Simulation summary

DFT (r2SCAN) gives ordered In0.8Ga0.2P in I-4 (uniaxial ε_[100] = -4.5%, ε_⊥ = 0) an energy relative to the unstrained cell of 18.46 meV/atom and a uniaxial stress, positive in tension of -5.469 GPa.
DFT-PBEsol gives K3AuC4N4 in R3c (remark: doubtful) a hole mass (harmonic mean over directions) of 8.500 m_e.
DFT-PBEsol predicts that CoPdAgIn in Pmmm (strained +1.5% in shear between [001] and [010]) (remark: doubtful: it relaxed to a cell whose proportions differ from the given one's by over 8%) has a density of states within about 0.2 eV of the Fermi level of 0.944 states/eV per atom, a mean Fermi velocity of 1.975 10⁵ m/s, a spin polarisation near the Fermi level of -74.21 %, a largest spin moment on one atom of 1.207 μB, an energy relative to the unstrained cell of 0.596 meV/atom and a shear stress of 0.828 GPa.
TASK predicts that hexagonal diamond Si in P63/mmc (+2% biaxial strain in the (11-20) plane) has a calculated smallest direct gap of 1.631 eV. When unstrained Si (Fd-3m) is measured, the smallest direct gap is 3.5 eV (approximate value).
r²SCAN+SOC gives Mg2PtAg in P4/mmm a volume of 16.8 Å³/atom.
DFT (r2SCAN) gives Pb2GeSiS8 in C2/m (remark: without LO-TO splitting) a highest zone-center phonon frequency of 395 cm-1.
DFT-PBEsol gives Ir7Cu in Fm-3m a shear modulus (Hill average) of 186.3 GPa, a Young's modulus (Hill average) of 475.9 GPa, an elastic constant C11 of 533.3 GPa, an elastic constant C12 of 266.8 GPa, an elastic constant C44 of 233.3 GPa and a Poisson's ratio (Hill average) of 0.277.
DFT (r2SCAN) gives AgCuCdSnSeS3 in P1 a mean distance from S to its 4 nearest neighbours of 2.459 Å.
SevenNet-l3i5 (machine-learned potential) gives Al2B3P4Sb in R3m a lowest optical phonon at the zone centre (negative if imaginary) of 74.05 cm⁻¹.
WC predicts that ScAl2N3 in I-4m2 has a calculated smallest direct gap of 2.334 eV.
DFT (LDA) predicts that Li3Ga in Fm-3m (-3.6% biaxial strain in the (110) plane) has a lowest optical phonon at the zone centre (negative if imaginary) of 218.9 cm⁻¹.
MACE-MPA-0 (machine-learned potential) gives CaIrCuZn in R3m (remark: without LO-TO splitting) a highest zone-center phonon frequency of 223 cm-1.
hybrid DFT (HSE06) predicts that Cu2SnTe3 in Imm2 (-0.8% biaxial strain in the (001) plane) (remark: doubtful) has a calculated smallest direct gap of 0.310 eV.
hybrid DFT (HSE06) gives AlB2N3 in Cm a calculated band gap of 4.02 eV.
TASK gives P2Se5 in Fdd2 a hole mass (harmonic mean over directions) of 1.078 m_e.
hybrid DFT (HSE06) gives NiZn2Si in I4/mmm (with the lattice vectors of NiCu2Si) (remark: doubtful: the cells may be in different spin or electronic states, so their differences needn't come from the stated change) a density of states within about 0.2 eV of the Fermi level of 0.203 states/eV per atom, a spin polarisation near the Fermi level of 7.32 % and a largest spin moment on one atom of 0.210 μB.